DFT results

At the GGA-PBEsol level, ordered Cd$_{0.875}$Hg$_{0.125}$S$_{0.75}$Se$_{0.25}$ (space group P3m1) shows a volume of 25.7 Å³ per atom.